Q: What does HSE06 give for a Co atom occupying a Zn lattice site in sphalerite ZnTe (total magnetic moment 3 μB for q = 0 and 2 μB for q = -1) (remark: such energies were too low in their lab check)?
A: The vertical emission energy for radiative electron capture at charge state 0 is 0.49 eV, the vertical photoionization energy for electron emission from charge state -1 is 0.81 eV, the classical (Franck-Condon) emission energy for radiative hole capture at charge -1 is 1.43 eV and the E_abs for hole photoemission to the valence band from q = 0 (vertical) is 1.75 eV.

Task: estimate the LDA result for a bilayer of α-In2Se3-type In2S3 (fourfold side up) on α-In2Se3-type In2S3 (fourfold side down) sliding from AbBcA BaCcB to AbBcA CbAaC stacking (ε_biaxial = +2%, registry given bottom first, anions in caps) (remark: the same calculation in r2SCAN+rVV10 missed its lab check).
Answer: shear domain wall width (Frenkel-Kontorova model) 2.99 nm

Q: What does r2SCAN give for a Ga atom (bonded to 4 O; 3.54 Å from the defect) at an O vacancy (charge +2; the missing O was bonded to 3 Ga; nearest metals Ga at 2.5 Å, Ga at 3.3 Å, Zn at 3.3 Å, Zn at 3.4 Å and Ga at 3.5 Å) in Ga-Zn-O in the amorphous phase (Ga:Zn at. ratio 2:1) (remark: such values missed their lab check; a learned potential made the glass; includes a lasting rearrangement of the glass)?
A: The ⁷¹Ga quadrupolar coupling constant C_Q is -20.2 MHz and the η (EFG) is 0.09.

Task: estimate the r2SCAN result for the silicon vacancy at the vacancy-type Frank partial dislocation in Si [Fd-3m] (Burgers vector 1/3⟨111⟩, line along ⟨110⟩, fault plane (111), core structure: 5/7 ring, with every atom fourfold, one defect per 15.4 Å of line) (remark: this method missed its lab check; may include the metastable core's own relaxation).
Answer: segregation energy to the dislocation with E_F at VBM + 0.15 eV, sign chosen so that positive means attraction 2.95 eV and segregation energy to the dislocation with E_F at VBM + 0.54 eV, sign chosen so that positive means attraction 2.83 eV

Q: What does PBEsol on rescaled r²SCAN geometries give for migration of the F interstitial in Os [P63/mmc] (remark: not checked against measurements; reaching this path from the most stable site may cost more)?
A: The migration energy E_m along [001] excluding zero-point energy is 1.02 eV and the energy barrier for [001] diffusion with zero-point vibrational energy from r2SCAN is 0.96 eV.

Task: estimate the r2SCAN result for migration of the Au interstitial in cubic Y2O3 (path: the lowest for long-range travel, charge +1) (remark: not checked against measurements).
Answer: migration barrier at a hydrostatic volumetric strain of -1.5% 0.662 eV, migration barrier at a hydrostatic volumetric strain of +1.5% 0.699 eV and migration energy at +1% strain under uniaxial stress along [110], most favorable orientation 0.691 eV

Task: estimate the PBEsol on HSE06 geometries result for a complex of a F atom occupying an O lattice site and a Zr atom occupying an Al lattice site in alpha-Al2O3 [R-3c] (charge -1, spin 1/2, about C1 symmetry, nucleus: Al with 5 O at 1.89 to 2.05 Å, 3.06 Å from the atom with the most spin) (remark: the isotropic part lacks core polarization).
Answer: isotropic hyperfine parameter a for ²⁷Al -18.1 MHz and axial part b of the aluminum-27 hyperfine interaction (A∥ = A_iso + 2b) 2.32 MHz

Q: What does harmonic transition-state theory on rev-vdW-DF2 give for the reaction SiH3N(CH3)2* → N(CH3)2* + SiH3* on Si-terminated MnP-type RhSi(011) (axes b < a < c) precovered with 7.6 Cl per nm² (1.58 nm² cell) (remark: this method missed its lab check on clean surfaces' barriers; any barrier to entering the layer is left out; may be too fast, as any rise to the separated fragments isn't counted)?
A: The log10 of the reactive sticking coefficient at 300 °C, neglecting site blocking by the layer is -2.2.

Task: estimate the HSE06 on r²SCAN geometries result for an O atom (bonded to 1 Ga and 2 Zn at 1.81 to 1.94 Å) in amorphous In-Ga-Zn-O (In:Ga:Zn = 1:4:1) (undefected host, quenched structure no. 6) (remark: such values missed their lab check; a learned potential made the glass).
Answer: ¹⁷O quadrupolar coupling constant C_Q 4.44 MHz

Q: What does harmonic transition-state theory on rev-vdW-DF2 give for the reaction HI* → H* + I* on Si-terminated Mo3Si(110) precovered with 6.7 I per nm² (1.35 nm² surface supercell) (remark: this method missed its lab check on clean surfaces' barriers; any barrier to entering the layer is left out)?
A: The log10 of the reactive sticking coefficient at 300 °C, neglecting site blocking by the layer is -3.5.

Q: What does RPBE//rev-vdW-DF2 give for Ti(N(CH3)2)2Cl2 adsorbed on Si-terminated C54-TiSi2(111) precovered with 3.7 N(CH3)2 per nm² (1.36 nm² surface supercell) (remark: the same calculation in rev-vdW-DF2 missed its lab check on clean surfaces; it binds differently on the clean surface)?
A: The change in E_ads with respect to the pristine surface (positive = less strongly bound) is 0.04 eV.

Task: estimate the transition-state theory on r²SCAN+rVV10 result for one CH4 molecule in non-crystalline As2Se3 (one amorphous cell, at the diffusion path's bottleneck, nearest atom 1.76 Å from its center in the gas-free matrix, minimum penetrant–matrix distance H–As 2.49 Å) (remark: not checked against measurements; a learned potential made the glass; one of the path's saddles is unconfirmed, so the barrier may be too low; a lower path may be missing; uncertain by an order of magnitude or more; a real film may be far more permeable).
Answer: log10 of that cell's dilute-gas permeability in mol/(m s Pa) at 25 °C -34.0, log10 of that cell's dilute-gas permeability in mol/(m s Pa) at 200 °C -26.8 and log10 of that cell's dilute-gas permeability in mol/(m s Pa) at 400 °C -23.1

Q: What does HISS give for a Si dangling bond (backed by two Si and one Ge, a centre of the Pb family) near the interface of SiO2 layer on Si0.5Ge0.5(001) strained to match silicon in-plane (0.9 Å into the Si0.5Ge0.5 from interface 1, total charge 0, reaction: Si-H + H′2 → Si-H′ + HH′) (remark: one path at one site in one model; the same calculation in HSE06 missed its lab check)?
A: The forward barrier height is 2.69 eV.

Q: What does rev-vdW-DF2 give for loss of CO from adsorbed Ru(CO)5, giving Ru(CO)4* and CO*, on Al-terminated RuAl(100) already carrying 5.0 C2H5 per nm² (1.61 nm² surface supercell) (remark: this method missed its lab check on clean surfaces' barriers)?
A: The forward barrier E_a,fwd, referenced to the adsorbed reactant is 1.23 eV, the transition-state energy referenced to the vapour-phase reactant is 0.54 eV and the ΔE_TS relative to the clean surface (gas-phase reference for both) is 2.43 eV.

Task: estimate the optB88-vdW//rev-vdW-DF2 result for the reaction HCOOH* → HCO* + OH* on Ir(211) precovered with 1.6 (MeCp) per nm² (1.82 nm² cell) (remark: the same calculation in rev-vdW-DF2 missed its lab check on clean surfaces' barriers; any barrier to entering the layer is left out).
Answer: transition-state energy referenced to the vapour-phase reactant -0.67 eV

Q: What does PW6B95-D3(BJ)//ωB97X-D3(BJ) give for the gas-phase protolysis SiBr2(OH)2 + H2O → SiBr(OH)3 + HBr?
A: The Δ_rH(298 K) is -26.1 kJ/mol.

Q: What does HISS + transition-state theory with a kT/h prefactor give for a Si dangling bond (backed by three Si) near the interface of HfSiO4 on Si(001) (0.6 Å into the Si from interface 1, the upper (001) face of Si against HfSiO4, total charge 0, reaction: among the atoms of Si• + HCl, a step that breaks Cl-H and forms Si-H) (remark: one path at one site in one model; a more direct path may be much lower; not checked against measurements)?
A: The common logarithm of the forward rate coefficient in s⁻¹, with zero-point correction, at 125 °C is 11.0 and the common logarithm of the forward rate coefficient in s⁻¹, with zero-point correction, at 400 °C is 12.0.

Q: What does G0W0@ωB97X-D3(BJ)//ωB97X-D3(BJ) give for gaseous (CH2SiH2)3 (name: 1,3,5-trisilacyclohexane)?
A: The ionisation energy of occupied level 7, counted from the highest, degenerate levels grouped is 15.1 eV, the ionisation energy of occupied level 8, counted from the highest, degenerate levels grouped is 16.6 eV and the ionisation energy of occupied level 9, counted from the highest, degenerate levels grouped is 17.0 eV.

Task: estimate the HSE06 on r²SCAN geometries result for an O atom (bonded to 1 In and 3 Zn at 1.94 to 2.15 Å) in amorphous In-Ga-Zn-O (In:Ga:Zn = 1:1:2) (undefected host, quenched structure no. 8) (remark: such values missed their lab check; a learned potential made the glass).
Answer: ¹⁷O quadrupolar coupling constant C_Q 3.22 MHz

Task: estimate the RPBE//rev-vdW-DF2 result for the reaction H2O* + Cl* → HCl* + OH* on Al-terminated D023-ZrAl3(110).
Answer: barrier height from the separately adsorbed reactants 0.84 eV

Q: What does optB88-vdW//rev-vdW-DF2 give for the reaction NiCp(NO)* → Ni(cyclo[CCHCHCHCH])(NO)* + H* on Ni-terminated δ-Ni2Si(100) (axes b < a < c) precovered with 13.4 Si per nm² (1.05 nm² cell) (remark: the same calculation in rev-vdW-DF2 missed its lab check on clean surfaces' barriers; the surface itself rearranges; it binds differently on the clean surface)?
A: The ΔE_TS relative to the clean surface (gas-phase reference for both) is 0.53 eV.

Task: estimate the r2SCAN result for migration of the Re interstitial in Ti2AlC [P63/mmc].
Answer: net Bader charge of the Re atom in the transition state -3.58 e, magnetic moment of Re at the transition state 0 μ_B, transition-state relaxation volume 13.3 Å³, nearest rhenium-aluminum distance at the transition state 2.38 Å and nearest rhenium-titanium distance at the transition state 2.54 Å

Task: estimate the PBEsol ΔSCF on r²SCAN+rVV10 geometries result for an N atom (in H3N2; bonded to H and N, and to 2 W of the surface) of the adsorbed product of the step N2H4 → NHNH2* + H* (N2H4 dissociates at a bond to H) on W(110) with half a monolayer of O adsorbed at three-fold hollows in a (2×1) pattern (0.88 nm⁻² coverage) (remark: not checked against measurements; the product may have lower forms).
Answer: vacuum-referenced N 1s binding-energy shift (work function of the adsorbate-free surface added) vs. gas-phase N2H4 (N bonded to 2 H and N) -1.18 eV

Task: estimate the PBEsol on HSE06 geometries result for Zr on Hf's site next to Zr on Hf's site in HfO2 [Pca21] (charge -1, spin 1/2, about C1 symmetry, nucleus: Hf with 7 O at 2.06 to 2.23 Å, 3.51 Å from the atom with the most spin) (remark: the electron may be partly the host's own).
Answer: Voronoi atomic spin population ρ 0.019 electrons